Computed values

[PBE] CsRbTiBr3I3 in C2, no. 5: reciprocal of the direction-averaged inverse hole effective mass = 0.789 m_e
[PBEsol] BaSc2HfO6 in I-42m, no. 121, on the lattice of BaAl2HfO6: reciprocal of the direction-averaged inverse hole effective mass = 1.061 m_e